LaYO3 (space group P-3m1) (-0.5% biaxial strain in the (10-10) plane) was studied in r²SCAN, where its strain energy equals 0.226 meV atom⁻¹ and its half-trace of the in-plane stress tensor (compression negative) equals -0.488 GPa.

ordered Ge₀.₂₅Si₀.₇₅ (space group Fmm2, no. 42) (+2% (100) biaxial strain, out-of-plane dimension fixed) was studied in Tersoff (force field), where its strain energy equals 9.900 meV atom⁻¹ and its half-trace of the in-plane stress tensor (compression negative) equals 3.464 GPa.

Fe2PtPdNi8 (space group P2/m) (+3% biaxial strain in the (001) plane, other dimensions held) was studied in PET-OMat-S (machine-learned potential), where its strain energy equals 26.29 meV atom⁻¹ and its half-trace of the in-plane stress tensor (compression negative) equals 11.24 GPa.

Within PBEsol, K₃NbO₈ (space group I4̄2m, no. 121) (-2% biaxial strain parallel to (110)) is found to have a strain energy of 2.644 meV atom⁻¹ and a half-trace of the in-plane stress tensor (compression negative) of -1.223 GPa.

palladosilicide (dipalladium silicide) (uniaxial strain ε = +1.2% along [11̄00]) was studied in PET-MAD-S 1.6 (machine-learned potential), where its strain energy equals 0.547 meV atom⁻¹ and its uniaxial stress (tension positive) equals 1.069 GPa.

ordered Zr₀.₅Ti₀.₅Si₀.₇₅Ge₀.₂₅ (space group Pm, no. 6) (+2.4% biaxial strain parallel to (100)) was studied in PET-OMat-S (machine-learned potential), where its strain energy equals 14.11 meV atom⁻¹ and its half-trace of the in-plane stress tensor (compression negative) equals 5.498 GPa.

Within PBE, MgBiSbSe₄ (space group C2/m, no. 12) (uniaxial strain ε = -1% along [100]) is found to have a strain energy of 0.377 meV atom⁻¹ and a uniaxial stress (tension positive) of -0.409 GPa.

AlAs (aluminium arsenide) (-1.5% biaxial strain parallel to (110)) was studied in GFN1-xTB (tight binding), where its strain energy equals 3.671 meV atom⁻¹ and its half-trace of the in-plane stress tensor (compression negative) equals -1.774 GPa.

Within MACE-MPA-0 (machine-learned potential), ordered Ba₀.₅Ca₀.₅Hf₀.₅Ti₀.₅O₃ (space group I4̄, no. 82) (-3% biaxial strain parallel to (001)) is found to have a strain energy of 21.83 meV atom⁻¹ and a half-trace of the in-plane stress tensor (compression negative) of -9.116 GPa.

Within r²SCAN, ilmenite sodium metaantimonate (space group R3̄, no. 148) (-0.5% biaxial strain parallel to (0001)) is found to have a strain energy of 0.700 meV atom⁻¹ and a half-trace of the in-plane stress tensor (compression negative) of -1.591 GPa.

Ba₂IrO₄ (space group I4/mmm, no. 139) (+3% axial strain along [100] at fixed cross-section) was studied in MACE-MPA-0 (machine-learned potential), where its strain energy equals 5.862 meV atom⁻¹ and its uniaxial stress (tension positive) equals 3.726 GPa.

Within Tersoff (force field), 24R-carborundum (space group R3m, no. 160) (+3% (0001) biaxial strain, out-of-plane dimension fixed) is found to have a strain energy of 33.01 meV atom⁻¹ and a half-trace of the in-plane stress tensor (compression negative) of 15.95 GPa.

Within rev-vdW-DF2, ScGe₂SbTe₅ (space group P3m1, no. 156) (+3% biaxial strain parallel to (0001)) is found to have a strain energy of 12.31 meV atom⁻¹ and a half-trace of the in-plane stress tensor (compression negative) of 2.193 GPa.

A nanosheet of Bi₃SbSe₆ (in-plane uniaxial ε = +2%, ⊥ shortest lattice translation, other dimensions kept constant) was studied in PBEsol, where its strain energy equals 2.277 meV atom⁻¹ and its 2D uniaxial stress σ (positive in tension) equals 1.289 N/m.

Within SevenNet-l3i5+D3(BJ) (machine-learned potential), ordered Mg₀.₂₅Cd₀.₇₅S₀.₅Se₀.₅ (space group Cm, no. 8) (-1% biaxial strain parallel to (001)) is found to have a strain energy of 0.817 meV atom⁻¹ and a half-trace of the in-plane stress tensor (compression negative) of -0.501 GPa.

NbS₂Cl₂ (space group C2/m, no. 12) (uniaxial strain ε = -1.6% along [100]) was studied in MACE-MPA-0+D3(BJ) (machine-learned potential), where its strain energy equals 1.478 meV atom⁻¹ and its uniaxial stress (tension positive) equals -1.360 GPa.

Within r²SCAN, half-Heusler ZrCoBi (+1.5% axial strain along [110] at fixed cross-section) is found to have a strain energy of 2.850 meV atom⁻¹ and a uniaxial stress (tension positive) of 3.141 GPa.

GeSi2O6 (space group C222) (+2% uniaxial strain along [001], other dimensions held) was studied in PET-OMat-S (machine-learned potential), where its strain energy equals 3.080 meV atom⁻¹ and its uniaxial stress (tension positive) equals 3.291 GPa.

Within PBEsol, Na2MgSn (space group P63/mmc) (+2% uniaxial strain along [0001], other dimensions held) is found to have a strain energy of 1.047 meV atom⁻¹ and a uniaxial stress (tension positive) of 0.709 GPa.

CoAl2O4 (space group Fd-3m) (+3.6% biaxial strain in the (001) plane) was studied in rigid-ion Morse (force field), where its strain energy equals 14.40 meV atom⁻¹ and its half-trace of the in-plane stress tensor (compression negative) equals 6.540 GPa.

Within LDA, GeBiSbTe₄ (space group R3m, no. 160) (uniaxial strain ε = +2.4% along [11̄00]) is found to have a strain energy of 3.157 meV atom⁻¹ and a uniaxial stress (tension positive) of 1.372 GPa.

Ga2AlBAs4 (space group Pm) (-1.5% uniaxial strain along [100]) was studied in MACE-MPA-0 (machine-learned potential), where its strain energy equals 1.044 meV atom⁻¹ and its uniaxial stress (tension positive) equals -1.040 GPa.

Within GFN1-xTB (tight binding), CoNiSi₄ (space group R3̄m, no. 166) (+2% (0001) biaxial strain, out-of-plane dimension fixed) is found to have a strain energy of 9.984 meV atom⁻¹ and a half-trace of the in-plane stress tensor (compression negative) of 5.115 GPa.

Within CHGNet 0.3.0 (machine-learned potential), CaMg9Co2 (space group P6/mmm) (+0.8% uniaxial strain along [1-100]) is found to have a strain energy of 0.133 meV atom⁻¹ and a uniaxial stress (tension positive) of 0.230 GPa.